{"compound": "HfSiC₂(11-20) surface", "space_group": "#186", "system": "6.6 Å thick film", "method": "PBEsol", "electron affinity [eV]": 2.85}
{"compound": "MoReS₃Se", "space_group": "#6", "system": "free-standing 2D crystal, 2L", "method": "r2SCAN+D3(BJ)", "cleavage energy [J/m2]": 0.49}